According to r²SCAN, In3AlP3Sb (Pmm2) ((100) biaxial strain, ε∥ = +3%, ε⊥ = 0) has a lowest optical phonon at the zone centre (negative if imaginary) of 63.93 cm⁻¹.
At the GGA-PBEsol level, Mg5CdHfO8 (Immm) shows a mean electronic relative permittivity of 3.695 and a long-wavelength refractive index (mean over directions) of 1.922.
According to N12-SX, Sc3GaN4 (Cmmm) has a theoretical band gap of 1.57 eV.
At the GGA-PBEsol level, Mg2LaZn2 (I4/mmm) (-3% (110) biaxial strain) shows a theoretical band gap of 0.00 eV.
According to PET-MAD-S 1.6+D3(BJ) (machine-learned potential), AcHgO6I (P312) ((10-10) biaxial strain, ε∥ = +3%, ε⊥ = 0) has an energy relative to the unstrained cell of 18.92 meV/atom and a mean in-plane stress, positive in tension of 6.066 GPa.
According to GGA-PBEsol, SrPdO3 (C2/m) (+1% biaxial strain in the (010) plane) has an energy relative to the unstrained cell of 1.815 meV/atom and a mean in-plane stress, positive in tension of 2.153 GPa.
At the DFT-LDA level, Ti2Mo (C2/m) shows a volume of 15.5 Å³ per atom.
According to GGA-PBEsol, TlPF6 (R-3m) ((0001) biaxial strain, ε∥ = +1.6%, ε⊥ = 0) has an energy relative to the unstrained cell of 0.783 meV/atom and a mean in-plane stress, positive in tension of 0.484 GPa.